elementary step Al(CH3)BrCl* + * → Al(CH3)Br* + Cl* on Al3Ta(110) with Al termination by rev-vdW-DF2 (remark: this method missed its lab check; no saddle was found on the path; the top lies below the separated reactants or products) -> energy of the proposed path's top above the adsorbed reactant 0.37 eV, energy of the proposed path's top relative to the gas-phase reactant -1.68 eV
RuO4* → RuO3* + O* on Ru(0001) precovered with 5.9 O/nm², lateral cell area: 1.02 nm² by rev-vdW-DF2 (remark: this method missed its lab check on clean surfaces' barriers; a bond is so stretched that an adsorbate may be little more than its pieces; an adsorbed state may be short-lived; a ligand has nearly left the adsorbed molecule; no saddle was found on the path) -> energy of the proposed path's top above the adsorbed reactant 0.00 eV